First-principles data

HSE06+rVV10 on r²SCAN+rVV10 geometries gives one Cr atom on free-standing monolayer h-BN with a single B vacancy, at 2% biaxial tension (remark: the same calculation in r2SCAN+rVV10 missed its lab check) a ΔE_min (ref. adatom on pristine sheet) of -8.89 eV and a ΔETS for passing through the sheet (ref. adatom on pristine sheet) of -7.76 eV.

RPBE on r²SCAN+rVV10 geometries gives one Ga atom on free-standing monolayer 1T-HfS2 with two S vacancies, one in each face and as close as they can be (remark: the same calculation in r2SCAN+rVV10 missed its lab check) a ΔE_min (ref. adatom on pristine sheet) of -0.02 eV.

HSE06-D3(BJ) on r²SCAN+rVV10 geometries predicts that one Br atom on free-standing graphene with a six-atom hole (one ring) whose 6 rim atoms are replaced by O (remark: barely checked against measurements) has a ΔE_trap at the deepest site (relative to a pristine-sheet adatom, negative if trapped) of -0.16 eV.

RPBE-D3(0) on r²SCAN+rVV10 geometries predicts that one P atom on suspended monolayer hexagonal BN with a tetravacancy of one N and its three bonded neighbours (remark: barely checked against measurements; bonds of the sheet break open) has a ΔE_trap at the deepest site (relative to a pristine-sheet adatom, negative if trapped) of -6.67 eV.

rev-vdW-DF2 on r²SCAN+rVV10 geometries predicts that a single Ti adatom on free-standing monolayer h-BN with one B monovacancy under 6% biaxial tensile strain (remark: the same calculation in r2SCAN+rVV10 missed its lab check) has a ΔE_min (ref. adatom on pristine sheet) of -11.20 eV and a ΔETS for passing through the sheet (ref. adatom on pristine sheet) of -10.94 eV.

rev-vdW-DF2 on r²SCAN+rVV10 geometries gives Si/graphene (single atom, free-standing sheet, C₆-ring vacancy with its 6 edge atoms replaced by O) (remark: barely checked against measurements; bonds of the sheet break open) a ΔE_trap at the deepest site (relative to a pristine-sheet adatom, negative if trapped) of -2.10 eV.

RPBE on r²SCAN+rVV10 geometries predicts that single V atom on S-deficient freestanding monolayer 1T-SnS2, with a closest pair of S atoms removed from the top and bottom surfaces (remark: the same calculation in r2SCAN+rVV10 missed its lab check; a lower state that displaces an atom of the sheet isn't counted) has a ΔE_min (ref. adatom on pristine sheet) of -0.43 eV.

RPBE on r²SCAN+rVV10 geometries gives In single atom + 2 V_Se2 (adjacent columns) in free-standing 1H-WSe2 monolayer (remark: the same calculation in r2SCAN+rVV10 missed its lab check; the highest hop lies on one face, not in the crossing) a ΔETS for passing through the sheet (ref. adatom on pristine sheet) of -0.29 eV.

RPBE on r²SCAN+rVV10 geometries predicts that one Pb atom on free-standing monolayer 1H-MoSe2 with a vacancy of one Mo and all its six Se neighbours (remark: the same calculation in r2SCAN+rVV10 missed its lab check; the empty opening is metastable) has a ΔE_min (ref. adatom on pristine sheet) of -4.90 eV.